Simulation summary

the reaction Ru(dmpd)* + O* → Ru(CH3C(CH2)CHC(CH2)CH2)* + OH* on Ru(10-15), dmpd: 2,4-dimethylpentadienyl by rev-vdW-DF2 (remark: this method missed its lab check) => activation energy relative to the separately adsorbed reactants 1.74 eV
gas-phase ion-pair formation e⁻ + TaMeCl3 → TaCl3⁺ + CH3⁻ + e⁻ by CCSD(T)//ωB97X-D3(BJ) (remark: not checked against measurements) => thermochemical threshold at 0 K 10.29 eV